Simulation summary

the first intermediate in the aqueous cleavage of the B-O bond of B(OH)2-OSi(OH)3 (a cluster model of borosilicate glass) by H3PO4 (4 further explicit waters, etchant at 1 mol/L, associative path; at this point: adduct) was studied in B3LYP-D4/C-PCM, where its d(B–O) for the bond to the leaving group equals 1.449 Å.
the first transition state in the aqueous cleavage of the B-O bond of B(OH)F-OSi(OH)3 (a cluster model of borosilicate glass) by H2F3⁻ (3 further explicit waters, etchant at 1 mol/L, associative path; at this point: B-F forms and 2 H transfers) was studied in B3LYP-D4/C-PCM, where its d(B–O) for the bond to the leaving group equals 1.354 Å, its magnitude of the imaginary frequency ν‡ equals 160 cm⁻¹, its boron–fluorine separation along the forming bond equals 2.155 Å and its angle between the incoming and leaving groups at the reaction center equals 99 degrees.